First-principles data

formula  system  theory  remark  stable charge state q for E_F anywhere in the GaN band gap [e]
H_i near the SiO2/GaN interface, both polar faces of GaN  0.1 Å into the amorphous SiO2 from interface 2, the N face, (000-1), of GaN against SiO2, bonded to 1 N at charge +1, bonded to 1 Si at charge -1  DFT-HSE06  one site in one model; shallow levels aren't counted  1
N dangling bond (backed by three Ga) with added H near the interface of Al2O3 on GaN(0001)  1.3 Å into the GaN from interface 2, the N face, (000-1), of GaN against Al2O3  DFT-HSE06  one site in one model; shallow levels aren't counted; a lower structure may be missing  0.00